| Compound | Space group | Case | Method | Result |
|---|---|---|---|---|
| NaYAsBr | R3m | +1% biaxial strain in the (0001) plane | PET-OMAD-S (machine-learned potential) | elastic strain energy 1.444 meV atom⁻¹; average in-plane stress (σxx + σyy)/2 (tensile > 0) 0.846 GPa |
| V5ZrCN5 | P3m1 | (0001) biaxial strain, ε∥ = +2%, ε⊥ = 0 | PET-OMat-S (machine-learned potential) | elastic strain energy 14.70 meV atom⁻¹; average in-plane stress (σxx + σyy)/2 (tensile > 0) 12.05 GPa |
| 3C-SiC | - | (001) biaxial strain, ε = +1% | DFT (PBE) | elastic strain energy 2.696 meV atom⁻¹; average in-plane stress (σxx + σyy)/2 (tensile > 0) 4.122 GPa |
| ordered Sn0.5Si0.5SSe | - | 2D slab, ε_biax = +1.2% in plane | PET-OMat-S+D3(BJ) (machine-learned potential) | elastic strain energy 3.247 meV atom⁻¹; avg. in-plane σ2D (tension > 0) 1.145 N/m |
| Al2RuCo | P4/mmm | -3% strain applied along the [001] axis | MACE-MPA-0 (machine-learned potential) | elastic strain energy 12.02 meV atom⁻¹; uniaxial stress (tension positive) -10.66 GPa |
| rutile TiO2 | - | +0.75% strain applied along the [001] axis | GFN1-xTB (tight binding) | elastic strain energy 0.409 meV atom⁻¹; uniaxial stress (tension positive) 1.850 GPa |
| ordered W0.5Mo0.5S2 | - | 2D slab, ε_biax = +2% in plane | r2SCAN meta-GGA | elastic strain energy 12.72 meV atom⁻¹; avg. in-plane σ2D (tension > 0) 3.417 N/m |
| GeSiSb2O | Cc | +1% strain applied along the [001] axis | DFT (PBEsol) | elastic strain energy 0.259 meV atom⁻¹; uniaxial stress (tension positive) 0.451 GPa |
| LiNaSiH6 | F-43m | +0.5% strain applied along the [111] axis | DFT (PBE) | elastic strain energy 0.009 meV atom⁻¹; uniaxial stress (tension positive) 0.262 GPa |
| Co6FeMn | P4/mmm | -1.6% strain applied along the [110] axis | MACE-MPA-0 (machine-learned potential) | elastic strain energy 1.481 meV atom⁻¹; uniaxial stress (tension positive) -2.821 GPa |
| Hg3Bi2S2Cl8 | C2/m | -3% biaxial strain in the (001) plane | r2SCAN+D3(BJ) | elastic strain energy 8.688 meV atom⁻¹; average in-plane stress (σxx + σyy)/2 (tensile > 0) -1.697 GPa |
| ordered TiGa0.25Al0.75 | Pmmm | (010) biaxial strain, ε = +1% | MACE-MPA-0 (machine-learned potential) | elastic strain energy 2.428 meV atom⁻¹; average in-plane stress (σxx + σyy)/2 (tensile > 0) 2.421 GPa |